First-principles data

GdGeSbO6 (P312)
functional: r2SCAN
effective mass of holes in the a–b plane: 6.7 m0
c-axis hole effective mass: 2.5 m0

beta-mercuric iodate
functional: r2SCAN+rVV10
m_h* (∥ b): 1.4 m0
m_h at 3° to [100]: 2.2 m0
valence-band hole effective mass at an angle of 3° to the reciprocal axis c*: 8.5 m0

La₂GeI₂ (R3̄m, no. 166)
functional: r2SCAN+rVV10
effective mass of holes in the a–b plane: 0.84 m0
c-axis hole effective mass: 16 m0

BaBiSbO6 (P-31c)
functional: r2SCAN
effective mass of holes in the a–b plane: 8.2 m0
c-axis hole effective mass: 4.1 m0